Computed values

Formula, Symmetry, Case, Functional, Remark, Result, measured
monoclinic Pt2MnSe6, C2/m, temperature: 300, Boltzmann equation in the hybrid HSE06, "without scattering by electrons or spins, k-mesh untested", "Tr(κ_ph)/3 at 300 K at the HSE06 level 3.49 W/(m K); HSE06-BTE phonon thermal conductivity at 300 K, minimised over all directions 1.05 W/(m K); ratio of maximum to minimum directional lattice thermal conductivity at 300 K from the Boltzmann transport equation with HSE06 6.22", -
tetragonal Nb2Ti2BaO6, I4/mmm, temperature: 300, Boltzmann equation in the hybrid HSE06, "without scattering by electrons; metallic, and in good metals electrons carry most of the heat; the lattice part leaves out scattering by electrons, so may be too high", "Tr(κ_ph)/3 at 300 K at the HSE06 level 6.4 W/(m K); HSE06-BTE phonon thermal conductivity at 300 K, minimised over all directions 4.84 W/(m K); ratio of maximum to minimum directional lattice thermal conductivity at 300 K from the Boltzmann transport equation with HSE06 1.48", -
zinc-blende InP, -, temperature: 300, Boltzmann equation in the hybrid HSE06, -, "Tr(κ_ph)/3 at 300 K at the HSE06 level 81.64 W/(m K); HSE06-BTE phonon thermal conductivity at 300 K, minimised over all directions 81.64 W/(m K); ratio of maximum to minimum directional lattice thermal conductivity at 300 K from the Boltzmann transport equation with HSE06 1.00; average frequency-normalised phonon broadening at 300 K at the HSE06 level 0.3 %; coherence (tunnelling) conductivity normalised to total κ_L at 300 K (HSE06 + BTE) 0.52 %", "thermal conductivity 0.68 W/(cm K) (300 K, n-type)"
trigonal Al2CS, P-3m1, temperature: 300, Boltzmann equation in the hybrid HSE06+D3, -, "Tr(κ_ph)/3 at 300 K at the HSE06 level 80.08 W/(m K); HSE06-BTE phonon thermal conductivity at 300 K, minimised over all directions 6.10 W/(m K); ratio of maximum to minimum directional lattice thermal conductivity at 300 K from the Boltzmann transport equation with HSE06 19.19; mean frequency-normalised phonon linewidth at 300 K from HSE06 Boltzmann transport 0.45 %; coherence (tunnelling) conductivity normalised to total κ_L at 300 K (HSE06 + BTE) 0.10 %", -
MnVO4, Cmcm, temperature: 300, Boltzmann equation in the hybrid HSE06, without scattering by spins, "Tr(κ_ph)/3 at 300 K at the HSE06 level 8.99 W/(m K); HSE06-BTE phonon thermal conductivity at 300 K, minimised over all directions 6.39 W/(m K); ratio of maximum to minimum directional lattice thermal conductivity at 300 K from the Boltzmann transport equation with HSE06 1.66", -
tetragonal MgAg2GeTe4, I-4, temperature: 300, Boltzmann equation in the hybrid HSE06, -, "Tr(κ_ph)/3 at 300 K at the HSE06 level 1.2 W/(m K); HSE06-BTE phonon thermal conductivity at 300 K, minimised over all directions 1.17 W/(m K); ratio of maximum to minimum directional lattice thermal conductivity at 300 K from the Boltzmann transport equation with HSE06 1.03; mean frequency-normalised phonon linewidth at 300 K from HSE06 Boltzmann transport 3.67 %; coherence (tunnelling) conductivity normalised to total κ_L at 300 K (HSE06 + BTE) 6.52 %", -
rhombohedral VMg4O5, R-3m, temperature: 300, Boltzmann equation in the hybrid HSE06, without scattering by spins, "Tr(κ_ph)/3 at 300 K at the HSE06 level 24.73 W/(m K); HSE06-BTE phonon thermal conductivity at 300 K, minimised over all directions 16.78 W/(m K); ratio of maximum to minimum directional lattice thermal conductivity at 300 K from the Boltzmann transport equation with HSE06 1.71", -
tetragonal Zn2GeS4, I-4, temperature: 300, Boltzmann equation in the hybrid HSE06, -, "Tr(κ_ph)/3 at 300 K at the HSE06 level 11.0 W/(m K); HSE06-BTE phonon thermal conductivity at 300 K, minimised over all directions 10.65 W/(m K); ratio of maximum to minimum directional lattice thermal conductivity at 300 K from the Boltzmann transport equation with HSE06 1.05; mean frequency-normalised phonon linewidth at 300 K from HSE06 Boltzmann transport 0.97 %; coherence (tunnelling) conductivity normalised to total κ_L at 300 K (HSE06 + BTE) 0.64 %", -
rhombohedral Ga4CdAs4Se, R3m, temperature: 300, Boltzmann equation in the hybrid HSE06, -, "Tr(κ_ph)/3 at 300 K at the HSE06 level 12.5 W/(m K); HSE06-BTE phonon thermal conductivity at 300 K, minimised over all directions 6.78 W/(m K); ratio of maximum to minimum directional lattice thermal conductivity at 300 K from the Boltzmann transport equation with HSE06 2.28; mean frequency-normalised phonon linewidth at 300 K from HSE06 Boltzmann transport 0.77 %; coherence (tunnelling) conductivity normalised to total κ_L at 300 K (HSE06 + BTE) 0.93 %", -
MgHgTe2, I-42d, temperature: 300, Boltzmann equation in the hybrid HSE06, -, "Tr(κ_ph)/3 at 300 K at the HSE06 level 1.2 W/(m K); HSE06-BTE phonon thermal conductivity at 300 K, minimised over all directions 1.20 W/(m K); ratio of maximum to minimum directional lattice thermal conductivity at 300 K from the Boltzmann transport equation with HSE06 1.00; mean frequency-normalised phonon linewidth at 300 K from HSE06 Boltzmann transport 3.10 %; coherence (tunnelling) conductivity normalised to total κ_L at 300 K (HSE06 + BTE) 6.00 %", -
orthorhombic MoLaO3, Pnma, temperature: 300, Boltzmann equation in the hybrid HSE06, without scattering by spins, "Tr(κ_ph)/3 at 300 K at the HSE06 level 5.16 W/(m K); HSE06-BTE phonon thermal conductivity at 300 K, minimised over all directions 4.72 W/(m K); ratio of maximum to minimum directional lattice thermal conductivity at 300 K from the Boltzmann transport equation with HSE06 1.17", -
coloradoite (HgTe), -, temperature: 300, Boltzmann equation in the hybrid HSE06, without scattering by electrons, "Tr(κ_ph)/3 at 300 K at the HSE06 level 2.47 W/(m K); HSE06-BTE phonon thermal conductivity at 300 K, minimised over all directions 2.47 W/(m K); ratio of maximum to minimum directional lattice thermal conductivity at 300 K from the Boltzmann transport equation with HSE06 1.00", "thermal conductivity 2 W/(m K) (sphalerite, 300 K)"
monoclinic ordered In0.5GaAl0.5O3, Cm, temperature: 300, Boltzmann equation in the hybrid HSE06, -, "Tr(κ_ph)/3 at 300 K at the HSE06 level 11.72 W/(m K); HSE06-BTE phonon thermal conductivity at 300 K, minimised over all directions 8.36 W/(m K); ratio of maximum to minimum directional lattice thermal conductivity at 300 K from the Boltzmann transport equation with HSE06 1.90; average frequency-normalised phonon broadening at 300 K at the HSE06 level 1.6 %; coherence (tunnelling) conductivity normalised to total κ_L at 300 K (HSE06 + BTE) 2.00 %", -
B2O3-II, -, temperature: 300, Boltzmann equation in the hybrid HSE06, -, "Tr(κ_ph)/3 at 300 K at the HSE06 level 120.44 W/(m K); HSE06-BTE phonon thermal conductivity at 300 K, minimised over all directions 108.84 W/(m K); ratio of maximum to minimum directional lattice thermal conductivity at 300 K from the Boltzmann transport equation with HSE06 1.17; mean frequency-normalised phonon linewidth at 300 K from HSE06 Boltzmann transport 0.32 %; coherence (tunnelling) conductivity normalised to total κ_L at 300 K (HSE06 + BTE) 0.29 %", B2O3 (amorphous): thermal conductivity 0.58 W/(m K) (300 K)
Y4CuTe3, R-3m, temperature: 300, Boltzmann equation in the hybrid HSE06, "without scattering by electrons; metallic, and in good metals electrons carry most of the heat; the lattice part leaves out scattering by electrons, so may be too high", "Tr(κ_ph)/3 at 300 K at the HSE06 level 5.2 W/(m K); HSE06-BTE phonon thermal conductivity at 300 K, minimised over all directions 5.12 W/(m K); ratio of maximum to minimum directional lattice thermal conductivity at 300 K from the Boltzmann transport equation with HSE06 1.05", -
orthorhombic Nb3N2, Immm, temperature: 300, Boltzmann equation in the hybrid HSE06, "without scattering by electrons; metallic, and in good metals electrons carry most of the heat; the lattice part leaves out scattering by electrons, so may be too high", "Tr(κ_ph)/3 at 300 K at the HSE06 level 26.0 W/(m K); HSE06-BTE phonon thermal conductivity at 300 K, minimised over all directions 18.34 W/(m K); ratio of maximum to minimum directional lattice thermal conductivity at 300 K from the Boltzmann transport equation with HSE06 1.77", -